Computed values

(101)-oriented alpha-cristobalite SiO2 with 4.9 Q3 Si-OH surface sites per nm², band of the bend of OH bonded to Si (mixed with the motion of the slab's own bonds; one mode per cell) at the reacting site before the step O-HfCl3* + H → O-HfCl2* + HCl (earlier: HfCl4 binds at O-H and loses Cl as HCl), cell area 1.6 nm² by rev-vdW-DF2 (remark: not checked against measurements; less sure, as it couples to atoms that were held) -> infrared intensity (per cell, field normal to the surface) 39 km/mol